HSE06 predicts that an O vacancy in the near-interface region of SiO$_{2}$ on polar-face 4H-SiC (0.7 Å deep in amorphous SiO$_{2}$ measured from interface 2, SiO$_{2}$ on the (000-1) C face of 4H-SiC) (remark: one site in one model; shallow levels aren't counted) has a charge state stable throughout the bandgap of 4H-SiC of 0.00 e.